Calculations on KRaBaPt (P3m1) with r2SCAN yield a ΔH_f of -0.51 eV/atom.
With PBE, we obtain for the (001) surface of BiTh2N2 (I4/mmm) a surface formation energy of 1.03 J/m2.